Simulation summary

1. oxygen vacancy near the HfSiO<sub>4</sub>/Si(001) interface, 2.9 Å into the amorphous HfSiO4 from interface 2, the lower (001) face of Si against HfSiO4, at a site bonded to 3 Hf, Fermi level at the VBM of Si, against O2 molecules: r2SCAN (remark: one site in one model; includes a wider rearrangement of the stack; the carrier is trapped on other atoms nearby; not converged with the cell's size; not checked against measurements) formation energy (charge +1) 5.45 eV